Simulation summary

formula & space group & system & functional & remark & result \\
\hline
wurtzite-structure Al$_{0.75}$Sc$_{0.25}$N with 6.25% cation-site occupancy by zirconium and 2.08% charge-compensating metal-site vacancies & - & (0001) film, equibiaxial strain -2%, one SQS realization (Al$_{32}$Sc$_{12}$Zr$_{3}$N$_{48}$), single polarization domain & PBEsol & not checked against measurements & piezoelectric stress coefficient e$_{33}$ 2.40 C/m²; piezoelectric stress coefficient e$_{31}$ -0.75 C/m²; piezoelectric stress coefficient e$_{15}$ -0.37 C/m²; substrate-clamped piezoelectric coefficient (e$_{31}$,f) -2.15 C/m² \\
2H-MoS2 & P63/mmc & interstitial Ag & DD-RSH-CAM & a lower state may be missing; a less sure level; may be too deep; less sure for a partly filled d or f shell; this method missed its lab check & trap level E$_{t}$ − E$_{v}$ (+1/0) 1.27 eV; trap depth E$_{c}$ − E$_{t}$ (+1/0) 0.20 eV \\
c-BN & - & chlorine interstitial (Cl$_{\mathrm{i}}$), growth conditions chosen to minimise the dopant's formation energy, Cl chemical potential -1.2 eV referenced to the element & r²SCAN with HSE06 band edges & a lower state may be missing; not checked against measurements & formation energy (charge +1, Fermi level at VBM) 16.66 eV; formation energy (charge 0, Fermi level at VBM) 20.16 eV; midgap formation energy 19.56 eV \\
clean InP(110) & - & reaction Ga(CH3)3(g) → Ga(CH3)2* + CH3* (dissociative adsorption; Ga(CH3)2 goes to the P atom and CH3 to the In atom) at two bonded surface atoms (bare In and bare P), 1.47 nm² cell & rev-vdW-DF2//r²SCAN+rVV10 & r2SCAN+rVV10 missed its lab check on barriers & ΔE‡ relative to the adsorbed reactants 0.38 eV; ΔE$_{TS}$ (vs. separated reactants) -0.65 eV; reverse barrier height 0.45 eV \\
low-density amorphous structure of InGaZnO$_{4}$ at 5.24 grams per cubic centimetre & - & Ga atom (neighbours O at 1.81, 1.84 and 1.92 Å; nearest metal In at 2.99 Å; 1.82 Å from the defect) with the most spin in its sphere at an O vacancy (charge +1; the missing O was bonded to 2 Ga and 1 Zn; nearest metals Ga at 1.8 Å, Ga at 1.8 Å, Zn at 2.2 Å, Ga at 3.2 Å and In at 3.4 Å) & HSE06 on r²SCAN geometries & a learned potential made the glass; this form is never the stable one in HSE06 & l = 0 component of the spin population in the atom's PAW augmentation sphere 0.066 electrons; l = 1 projected spin population in the atom's PAW augmentation sphere 0.080 electrons; d component of the site-projected spin magnetisation (PAW sphere) 0.016 electrons \\
a-In$_{2}$O$_{3}$ & - & O atom (neighbours In at 2.13 Å (which has 6 O), In at 2.15 Å (5 O), In at 2.18 Å (6 O), In at 2.43 Å (5 O); 3.04 Å from the defect) at an O vacancy (charge +2; the missing O was bonded to 3 In; nearest metals In at 2.1 Å, In at 2.5 Å, In at 3.3 Å, In at 3.4 Å and In at 3.5 Å), broadening of 1 eV, energy axis shifted so the ZnO peak matches experiment & r²SCAN with a full core hole & such values missed their lab check; a learned potential made the glass; includes a lasting rearrangement of the glass & onset energy of the oxygen K-edge NEXAFS spectrum at the 0.25 Mb level 530.91 eV; O K-edge XAS centroid (528–548 eV) 538.14 eV; energy of the 1st of 3 peaks in the oxygen K-edge X-ray absorption spectrum 533.2 eV; energy position of oxygen K-edge XANES peak 2 of 3 538.1 eV; energy of the 3rd of 3 peaks in the O K-edge XAS spectrum 546.6 eV \\
free-standing HfO$_{2}$ slab (parent phase: polar orthorhombic Pca21, orientation: (011), cation layers: 8) & - & polar along c, unpassivated, lateral cell optimized, areas and face polarities as cut & HSE06 on r²SCAN+rVV10 geometries & not checked against measurements; the film left that phase as it relaxed, and what it became depends on the search & surface excess energy per unit area relative to the parent crystal, averaged over both sides 0.962 J m-2; energy with respect to the bulk monoclinic (P21/c) phase 351.1 meV per cation; vacuum level offset ΔE$_{vac}$ (positive polar face minus negative polar face) 0.00 eV \\
5-atom iridium nucleus on the surface of monolayer WSe$_{2}$ & - & lowest in energy among the heaped or upright isomers & r²SCAN+rVV10 & - & shortest Ir-Ir distance in the cluster 2.41 Å; minimum distance to surface Se atoms 2.32 Å; Bader net charge on the supported cluster (positive = electron-deficient) -0.05 e; net Hirshfeld spin moment of the cluster 2.7 μ_B; adhesion energy from a single-point free-cluster reference at the supported geometry (positive if bound) 4.45 eV \\
decomposition of adsorbed CC(CF$_{3}$)O to adsorbed CF$_{3}$CO and adsorbed atomic carbon on the Rh(111) surface & - & - & r²SCAN+rVV10//rev-vdW-DF2 & the same calculation in rev-vdW-DF2 missed its lab check; the slab's lower magnetic state isn't used & forward barrier E$_{a}$,fwd, referenced to the adsorbed reactant 0.67 eV \\
initially clean Ag(111) after adsorption of 4.6 I atoms per nm² & - & 0.86 nm² surface cell & r²SCAN+rVV10 & from a provisional projection & bond-averaged I–Ag ICOHP for added I with 3-fold Ag coordination in an fcc hollow -0.96 eV; average I-Ag bond order (ICOBI) for added I at an fcc hollow site bonded to 3 Ag 0.18 \\
gas-phase reaction TeMeI → TeMe + I & - & - & ωB97M(2)//PBE0-D3(BJ) & spin-orbit coupling is treated only roughly & bond dissociation enthalpy, ΔH_298 166.1 kJ mol⁻¹ \\
amorphous Si3N4 with 4.3 NH2 and 4.3 NH per nm² & - & reaction N-H* + SiMe2Cl2 → N-SiMe2Cl* + HCl (SiMe2Cl2 = dichlorodimethylsilane), 1.16 nm² cell & rev-vdW-DF2//r²SCAN+rVV10 & not checked against measurements; its edge-sharing tetrahedra may be unusually reactive; one patch of a glass that a learned potential made; other bonds change too; the slab has a lower form & reaction energy from the separated reactants to the separated products -0.20 eV \\
isolated system of one neutral titanium atom and one neutral bromine atom & - & lowest-energy electronic solution found, vs. two non-interacting atoms & scalar-relativistic LDA & not checked against measurements & V(r = 0.6 Å) 738.7 eV; V(r = 0.7 Å) 452.7 eV; V(r = 0.8 Å) 287.3 eV; V(r = 0.9 Å) 182.7 eV; V(r = 1 Å) 116.6 eV; V(r = 1.1 Å) 74.89 eV \\
gaseous MoCpMe⁻ & - & doublet, anion of: (cyclopentadienyl)(methyl)molybdenum & ωB97X-D3(BJ) & - & Hirshfeld charge q(Mo) 0.09 e; Hirshfeld partial charge on the cyclopentadienyl (Cp) ligand -0.67 e; sum of Hirshfeld atomic charges over the CH3 ligand -0.42 e; Hirshfeld spin population on the Mo atom 0.87; Hirshfeld spin population on the Cp ligand 0.13; Hirshfeld spin population on CH₃ 0.00 \\
the gas-phase dissociative electron attachment e⁻ + furan → C4H3O (SMILES [c]1ccoc1) + H⁻ & - & - & r²SCAN-D4//ωB97X-D3(BJ) & not checked against measurements & thermochemical threshold at 0 K 4.22 eV \\
amorphous In-Ga-Zn-O (In:Ga:Zn = 4:2:3) & - & O atom (neighbours Ga at 1.84 Å (which has 3 O), Zn at 1.97 Å (4 O), In at 2.11 Å (5 O), In at 2.63 Å (6 O); 2.82 Å from the defect) at an O vacancy (charge +1; the missing O was bonded to 1 In, 1 Ga and 1 Zn; nearest metals Ga at 1.7 Å, In at 2.0 Å, Zn at 2.3 Å, In at 3.2 Å and Zn at 3.4 Å) & HSE06 on r²SCAN geometries & not checked against measurements; a learned potential made the glass; this form is never the stable one in HSE06 & ¹⁷O isotropic hyperfine coupling constant -18.5 MHz; smallest-magnitude ¹⁷O A-tensor principal component -7.9 MHz; principal ¹⁷O hyperfine coupling constant of intermediate magnitude -8.3 MHz; principal ¹⁷O HFCC (largest in magnitude) -39.3 MHz \\